Computed values

Crystal; Space group; Theory; E_f [eV/atom]; observed
monoclinic Au4In3Sn3; Cm; r2SCAN; -0.20; -
monoclinic Ni2RhIr3; C2/c; r2SCAN; 0.01; -
tetragonal MgTa2Ir2; P4/mbm; r2SCAN; -0.49; -
monoclinic LaCe3Sm2N6; C2/m; r2SCAN; -1.69; -
monoclinic MgSiSe3; P21/c; r²SCAN+rVV10; -0.82; -
monoclinic K2NpTe3; C2/m; r²SCAN+rVV10; -1.27; -
monoclinic PaPuCl5; P21/m; r²SCAN+rVV10; -2.25; -
GeS2; Ibam; r²SCAN+rVV10; -0.36; GeS2 (phase not stated): formation enthalpy = -125.4 kJ/mol, or -0.4332 eV/atom (298 K)
monoclinic Sc8Cu2Al; C2/m; r2SCAN; -0.12; -
rhombohedral Y3Mg2; R-3c; r2SCAN; 0.01; -
La3Ru2Ga4; C2/m; r2SCAN; -0.60; -
TlH2AsO4; I-42d; r2SCAN; -1.17; -
tetragonal YTi4Ru5; P4/mmm; r2SCAN; -0.70; -
orthorhombic Ti3AgC; Cmcm; r2SCAN; -0.42; -
orthorhombic Sc2Te3; Immm; r²SCAN+rVV10; -1.41; -
triclinic BaTi6O12; P-1; r²SCAN+U; -3.32; -
Fr2CuAsS4; P-1; r²SCAN+rVV10; -0.79; -
orthorhombic Ca11MgSb9; Iba2; r²SCAN+rVV10; -1.17; -
trigonal Cs3TlCa2Br9; P-3m1; r²SCAN+rVV10; -1.89; -
tetragonal Y4ScAg5; P4/mmm; r2SCAN; -0.31; -
hexagonal Yb2Cu4As3; P-62m; r2SCAN; -0.69; -
monoclinic C12H12N4O8P2Zn2; P21/c; r²SCAN+rVV10; -0.69; -
orthorhombic Y5Sn11; Immm; r2SCAN; -0.59; -
monoclinic MgMnF4; C2/c; r²SCAN+U; -3.36; -
allochalcoselite (PbCu6O2(SeO3)2Cl5); -; r²SCAN+U+rVV10; -0.91; -
cubic CaFe4As12; Im-3; r2SCAN; -0.25; -
tetragonal Pt5CdSb; P4/mmm; r2SCAN; -0.31; -
orthorhombic Y3Ni4; Immm; r2SCAN; -0.36; -
monoclinic C9H8O2S; P21; r²SCAN+rVV10; -0.07; -
Sc2RhSn; P4/mmm; r2SCAN; -0.80; -
Ca4Ag3Au; P4/mmm; r2SCAN; -0.41; -
monoclinic C13H14O3S2; P21; r²SCAN+rVV10; -0.19; -